Calculated properties

Compound  Space group  Case  Functional  Remark  Result  observed
YThB4C2  Pmm2, orthorhombic  -  GGA-PBEsol  -  volume 12 Å³/atom  -
Zr-Au-In compound ZrAuIn2  P4/mmm, tetragonal  -  r²SCAN  -  plasma energy in r2SCAN 4.62 eV; resistivity at 300 K of a square wire 8 nm wide in r2SCAN 31.5 μΩ cm; phonon-limited resistivity at 77 K by Ziman's formula in r2SCAN 4.33 μΩ cm; rise of the phonon-limited resistivity with temperature at 300 K in r2SCAN 0.346 % per K; Drude lifetime of the electrons at 300 K in r2SCAN 10.8 fs; ratio of the highest to the lowest resistivity by direction in r2SCAN 1.33  -
RbZnSb2  P21/c  temperature: 300  r²SCAN  -  lattice thermal conductivity in its best direction at 300 K by the Boltzmann equation in r2SCAN 0.42 W/(m K); mean lattice thermal conductivity with one isotope of each element at 300 K by the Boltzmann equation in r2SCAN 0.28 W/(m K); mean width of the phonons, as a share of their frequency, in r2SCAN at 300 K 5.5 %; share of the lattice thermal conductivity that is tunnelling between modes in r2SCAN at 300 K 33 %; share of the heat-carrying phonons' scattering that is by four-phonon collisions at 300 K by the Boltzmann equation in r2SCAN 19 %; free path beyond which half of the heat is carried at 300 K by the Boltzmann equation in r2SCAN 7.8 nm  -
LiSbO2  C2/c, monoclinic  -  r2SCAN+rVV10  -  calculated least direct gap 2.49 eV  -
Co-Cu-Be compound CoCuBe2  Fm-3m, cubic  -  r²SCAN  -  calculated band gap 0.0 eV  -
Y8Ru4N3  P4/mmm  wavelength: 633, thickness: 10  r2SCAN+rVV10  -  yellowness b* 9; chroma C* 10; share of sunlight that a flat surface absorbs 49 %; transmittance of daylight through a film 10 nm thick 45 %; width of the hyperbolic range of photon energy 0.31 eV; contrast of the reflectance between polarisations at 633 nm 4 points  -
Na3AlAs2  Ibam  -  r2SCAN, of the electrons alone, at long wavelengths  -  birefringence 0.245; refractive index 2.540  -
alpha-zirconium diiodide  -  -  vdW-DF3-opt2  -  formation energy -0.9 eV/atom  ZrI2 (phase not stated): formation enthalpy = -62 kcal/mol (298 K)
ZrBrCl4  P-1, triclinic  -  r²SCAN  or more  hole mass in the heaviest direction 50 mₑ  -
potassium orthostannate  P-1, triclinic  -  r2SCAN+rVV10  -  formation energy -1.7 eV/atom  -
Sr2NiIrO6  C2/m  -  r2SCAN+U, averaged at 300 K  -  mean hole mass 3.87 mₑ  -
lithium aluminum sulfate  C2/m, monoclinic  -  r²SCAN  -  energy above competing phases 18 meV/atom  -